Calculated properties

| Formula | Symmetry | Functional | Result |
|---|---|---|---|
| tetragonal Cs2GeCl5Br | I4mm | PET-MAD-S 1.6 (machine-learned potential) | average volume per atom 31.4 Å³/atom |
| trigonal TaSi4C5 | P3m1 | GFN1-xTB (tight binding) | density of states within about 0.2 eV of the Fermi energy 0.318 states/eV per atom |